DFT results

Crystal & Space group & System & Functional & Remark & Result \\
\hline
Ti5CuNi2 & P4/mmm, No. 123 & - & r²SCAN & - & V/N 14.3 Å³/atom \\
ordered AlP0.6As0.4 & C2, No. 5 & lattice parameters set to Ga5P3As2 values & r²SCAN & - & hole eff. mass (directional harmonic avg.) 0.332 m_e \\
lanthanum vanadite & Imma, No. 74 & - & PBEsol+SOC & - & net spin moment 0.00 μB/atom \\
Cs2MnF5 & P4/mmm, No. 123 & - & r²SCAN & not the ground state & maximum local spin moment 3.297 μ_B \\